Simulation summary

wurtzite AlN, Y_Al, charge 0, atom: Al with 4 N at 1.89 to 1.95 Å, 4.9 Å from the defect / HSE06 ΔSCF on r2SCAN geometries (remark: such values missed their lab check, which had only other elements) / core-level Al 2p binding-energy shift (relative to the perfect crystal) 0.25 eV